Crystal  Space group  Method  Result
BaRuIrP2  I-4m2  DFT (r2SCAN)  shear modulus 56.3 GPa; modulus of elasticity in tension 143 GPa; lateral contraction ratio ν 0.27; volumetric mass density 8.16 g/cm³; B 98.4 GPa; universal anisotropy index A^U 1.9
monoclinic Ag₃(O₂)F₂  C2/m  DFT (r2SCAN)  compression modulus 65 GPa